1. HfTiAl (space group P6₃/mmc): r2SCAN meta-GGA mean Bader basin volume (Hf) 18.5 Å³, mean Bader basin volume (Ti) 13.8 Å³, mean Bader basin volume (Al) 22.0 Å³